First-principles data

[optB88-vdW//rev-vdW-DF2] step Si₂H₆* + Cl* → SiH₃SiH₂* + HCl* on Si-terminated Mo₃Si(110) at a pre-existing Cl coverage of 8.9 per nm², 1.35 nm² cell (remark: not checked against measurements; an adsorbed state may be short-lived; the layer rearranges into a higher form than its reference, and a lower one may exist): reaction energy with each species adsorbed separately = 0.54 eV
[HSE06 (relaxed in HSE06)] H interstitial in amorphous Sn-Zn-O (Sn:Zn = 1:2), 15 sampled sites that can trap electrons, Fermi level at the conduction band minimum (remark: a learned potential made the glass; not checked against measurements): site fraction with stable q = +1 = 100 %
[r2SCAN] Pt at the Σ11 (113)[11̄0] symmetric tilt grain boundary of fcc Cu, one solute atom per 0.85 nm² (remark: this method missed its lab check): lowest segregation energy, referenced to a substitutional site in bulk Cu (negative values favour segregation) = -0.14 eV
[HSE06] 3C-SiC in F-43m, Mg on Si's site, 3C polytype, charge +1, spin 3/2, about Td symmetry, nucleus: C with 4 Si at 1.88 to 1.89 Å, 2.92 Å from the atom with the most spin, mean of 12 alike: smallest-magnitude principal value of the ¹³C hyperfine tensor = 1.31 MHz, ¹³C hyperfine principal value A_2 (intermediate in magnitude) = 1.37 MHz, largest-magnitude principal value of the ¹³C hyperfine tensor = 7.21 MHz, part of the ¹³C hyperfine constant a_iso due to core-electron spin polarization = -2.10 MHz
[optB86b-vdW on r²SCAN geometries] AuAl₂ (gold dialuminide) in Fm3̄m, rhenium incorporated on the gold sublattice (Re_Au) (remark: not checked against measurements): Re impurity formation energy, referenced to bulk Re and bulk Au = 1.92 eV
[r²SCAN+rVV10] tetragonal P42/nmc HfO₂ with Sc and P substituting 6.25% and 6.25% of the cations, respectively, stress-free, one quasi-random Hf28Sc2P2O64 cell (remark: the tetragonal cell is distorted, and is tetragonal only on average): density = 9.710 g/cc
[PBEsol] Si solute diffusion along the fcc-Rh Σ7 (321)/[1̄11] symmetric tilt GB (remark: the same calculation in r2SCAN missed its lab check): E_seg relative to the most stable bulk Rh site (negative = bound) = -0.89 eV
[r2SCAN] Si (elemental silicon) in Fd3̄m, substitutional Te on the Si site at the 90° Shockley partial dislocation, Burgers vector 1/6⟨112⟩, line along ⟨110⟩, glide plane (111), core structure: glide set, with the single-period reconstruction, one defect per 15.4 Å of line (remark: this method missed its lab check; the clean core has a lower form, which was corrected for): defect–dislocation interaction energy, attraction counted as positive, Fermi energy 0.08 eV above the valence band edge = 0.70 eV, defect–dislocation interaction energy, attraction counted as positive, Fermi energy 0.59 eV above the valence band edge = 1.41 eV
[HSE06] interstitial O near the orthorhombic Hf₀.₅Zr₀.₅O₂(100)/amorphous Al₂O₃ interface, 4.7 Å into the orthorhombic Hf0.5Zr0.5O2 from interface 2, bonded to 1 Hf + 2 Zr at charge 0, bonded to 2 Hf + 2 Zr at charge -2, Fermi level at the VBM of orthorhombic Hf0.5Zr0.5O2, against O2 molecules (remark: one site in one model; the defect moves or rebonds away from this site; its depth differs with its charge; not checked against measurements): defect formation energy E_f for q = -1 = 4.48 eV, defect formation energy E_f for q = -2 = 6.26 eV
[DD-PBE0 on HSE06 geometries] alpha-quartz silicon(IV) oxide, complex formed by zirconium incorporated on the silicon sublattice and zirconium incorporated on the silicon sublattice (Zr_Si–Zr_Si), charge -1, spin 1/2, about C1 symmetry, nucleus: O with 1 Si at 1.59 Å and 1 Zr at 1.97 Å, 4.64 Å from the atom with the most spin (remark: a lower, rearranged state exists): ¹⁷O isotropic hyperfine coupling constant = -14.9 MHz, uniaxial hyperfine constant b of the oxygen-17 nucleus (A∥ = a + 2b) = -2.98 MHz, quadrupolar coupling constant χ of oxygen-17 = -2.84 MHz, site spin magnetisation (Voronoi-cell integration) = 0.018 electrons
[r2SCAN] WSi₂ (tungsten silicide) in I4/mmm, additional atom of cadmium, having taken the site of one Si, which it pushed off: atomic magnetic moment of cadmium = 0 Bohr magnetons, relaxation volume = 26.7 Å^3, minimum Cd-Si distance = 2.51 angstrom, minimum Cd-W distance = 2.70 angstrom
[r²SCAN+rVV10] Pca2₁ ZrO₂ with an uncompensated oxygen-vacancy concentration of 3.12% of the O sublattice, clamped to the polar phase's (111) plane at 0% biaxial strain, in its own lowest orientation, Zr32O62 cell (remark: not checked against measurements): min(a_pc, b_pc, c_pc) = 5.062 angstrom, intermediate pseudocubic lattice parameter = 5.064 angstrom, largest of the three pseudocubic cell lengths = 5.266 angstrom